Computed values

crystal	symmetry	case	method	remark	result
TiZrSi4	Pm, monoclinic	-	AM05	-	density of states N(E) averaged over approximately EF ± 0.4 eV 0.278 states/eV per atom
molybdenum trisulfide (MoS3)	Imma, orthorhombic	neutral Mo-on-S antisite (Mo_{S}) (3-fold site), periodic cell with 32 atoms	PBEsol	-	density of states N(E) averaged over approximately EF ± 0.4 eV 0.566 states/eV per atom
ZnMn2Se4	Fd-3m, cubic	-	PW91	-	density of states N(E) averaged over approximately EF ± 0.4 eV 0.558 states/eV per atom; spin polarization near the Fermi level 19.24 %; maximum site-projected spin moment 3.466 Bohr magnetons
NbMoS4	Pmma	neutral F interstitial, 24-atom cell	GFN1-xTB (tight binding)	-	density of states N(E) averaged over approximately EF ± 0.4 eV 0.599 states/eV per atom
Cr3Si-type triniobium aluminide	-	Al-site Mg (Mg_{Al}), 12.5% Mg doping	PBE	-	density of states N(E) averaged over approximately EF ± 0.4 eV 1.288 states/eV per atom
Sc2GaAl	Cmmm, orthorhombic	-	PW91	-	density of states N(E) averaged over approximately EF ± 0.4 eV 0.669 states/eV per atom
ZrCuSiAs	P4/nmm, tetragonal	Zr-site Hf (Hf_{Zr}), 25% Hf doping	RPBE	-	density of states N(E) averaged over approximately EF ± 0.4 eV 0.205 states/eV per atom
CoNiSi4	P4/mmm	-	vdW-DF	-	density of states N(E) averaged over approximately EF ± 0.4 eV 0.193 states/eV per atom
WTi4C5	R-3m, rhombohedral	-	PBE	-	density of states N(E) averaged over approximately EF ± 0.4 eV 0.257 states/eV per atom
HfN	P-6m2	-	PBEsol	-	density of states N(E) averaged over approximately EF ± 0.4 eV 0.623 states/eV per atom
LaPd2As2	I4/mmm	Cd substituting for Pd, 1 in 10	r2SCAN+SOC	-	density of states N(E) averaged over approximately EF ± 0.4 eV 0.360 states/eV per atom
Pd2Si	P31m	Al substituting for Si (site 2 of 2), 1 in 9	RPBE	-	density of states N(E) averaged over approximately EF ± 0.4 eV 0.253 states/eV per atom
FeNiSb2S2	Pm, monoclinic	-	PBE	doubtful	density of states N(E) averaged over approximately EF ± 0.4 eV 0.561 states/eV per atom
HfZrS3Te	P3m1, trigonal	S-site As (As_{S}) (site 3 of 3), 16.7% As doping	PBE+D3(BJ)	-	density of states N(E) averaged over approximately EF ± 0.4 eV 0.331 states/eV per atom
rhodium (Rh)	Fm-3m, cubic	-	LAK	-	density of states N(E) averaged over approximately EF ± 0.4 eV 1.293 states/eV per atom
Ti4C3N	Pm-3m, cubic	C-site S (S_{C}), sublattice concentration 1/12	vdW-DF	-	density of states N(E) averaged over approximately EF ± 0.4 eV 0.281 states/eV per atom